{"compound": "monolayer boron phosphide on a polar monolayer of CuInP2Se6", "system": "2×2 on 1×1 cells, the polar layer strained to fit, the polar layer's dipole towards boron phosphide, which lies on its side with the Cu", "method": "optB86b-vdW", "remark": "not checked against measurements", "electrostatic potential offset of the upper vacuum from the lower vacuum [V]": 0.428}